Crystal & Symmetry & System & Method & Remark & Barrier to splitting gaseous CH4 by a learned potential, which relaxed the structures [eV] & Barrier to splitting adsorbed CH4 by a learned potential, which relaxed the structures [eV] & Transition-state energy for splitting CH4 by a learned potential, which relaxed the structures [eV] & Energy of CH4's fragments side by side by a learned potential, which relaxed the structures [eV] \\
\hline
Sr2Pt7In12 & P-6 & (21-31) surface & PET-MAD, on structures that it relaxed and DFT didn't & on the Pt2In side of (21−31), next to Pt & 0.95 & 1.26 & 0.95 & 0.32 \\